P on Ga's site in zinc-blende GaAs in F-43m (charge +1, spin 1/2, about C3v symmetry, nucleus: As with 1 P at 2.46 Å and 3 Ga at 2.48 to 2.49 Å, with the most spin, mean of 3 alike) was studied in HSE06 (remark: the isotropic part lacks core polarization; in a test radical the isotropic part was over 25% off the all-electron value), where its principal ⁷⁵As hyperfine value (smallest in size) equals 195 MHz, its principal ⁷⁵As hyperfine value (middle in size) equals 196 MHz and its principal ⁷⁵As hyperfine value (largest in size) equals 351 MHz.